compound & case & method & remark & ¹⁷O NMR quadrupolar coupling parameter C_Q [MHz] \\
\hline
low-density a-InGaZnO$_{4}$ model with ρ = 5.24 g·cm⁻³ & O atom (bonded to 1 In, 1 Ga and 2 Zn; to 1 In, 1 Ga and 1 Zn without the defect; 3.10 Å from the defect) at interstitial H (charge -1; as H on metal; nearest metals Zn at 1.7 Å, Zn at 1.8 Å, Ga at 3.3 Å, In at 3.5 Å and In at 3.6 Å) & LAK on r²SCAN geometries & such values missed their lab check; a learned potential made the glass; usually not the lowest form at this charge; includes a lasting rearrangement of the glass & -2.82 \\